Computed values

XA-type AlNiFe$_2$ by DFT (PBEsol) => calculated band gap 0.00 eV
orthorhombic NiGe (space group Pnma) by PBEsol+DMFT => calculated band gap 0.00 eV